At the PET-OMAD-S+D3(BJ) (machine-learned potential) level, the indium gallium aluminum arsenide In3Ga2Al2As7 (R3m, rhombohedral) shows a lowest optical-branch frequency at the BZ center (negative for an imaginary mode) of 26.15 cm-1.

According to PET-OMat-S (machine-learned potential), the Er-Pd-Bi compound ErPdBi (F-43m, cubic) has a lowest optical-branch frequency at the BZ center (negative for an imaginary mode) of 112.0 cm-1.

At the r2SCAN meta-GGA level, tetragonal BaO4W (sheared by +1.2% between the [110] and [001] axes) shows a lowest optical-branch frequency at the BZ center (negative for an imaginary mode) of 62.06 cm-1.

At the LC-ωPBE level, Ca2IInO6 (R3, rhombohedral) shows a lowest optical-branch frequency at the BZ center (negative for an imaginary mode) of 91.83 cm-1.